Simulation summary

Formula	Symmetry	Method	K0 [GPa]
Ti3NbAl2	P-3m1	r²SCAN+rVV10	133
Hg2SnGeAs4	I-4	r²SCAN+rVV10	61
W3B	Cmcm	DFT-r2SCAN	333
CeCdV2O8	I-4m2	r²SCAN+U	132
Cd2Zn	Fm-3m	DFT-r2SCAN	56
K2Ni3Ge5O14	P-1	r²SCAN+U	93
CaNi3Zn2	P6/mmm	r²SCAN+rVV10	119
Sc3MgIr2	P4/mmm	DFT-r2SCAN	85